ZnTe (space group F-43m) doped with 2.8×10²⁰ cm⁻³ Al occupying 1.56% of the Zn sublattice (without spin-orbit coupling, r2SCAN+rVV10 cell size and shape kept as before doping, periodically spaced neutral dopants) was studied in TASK on r2SCAN geometries (remark: the same calculation in HSE06 missed its lab check; the sampled k-points may miss some valleys), where its optical band gap widening (undoped host, same electron concentration, jellium background) equals 0.426 eV, its optical mass m_opt with the donors replaced by host atoms and jellium at the same free-electron count equals 0.250 m_e and its bare plasma frequency ωp of the dopant-free host with equally many electrons in jellium equals 1.24 eV.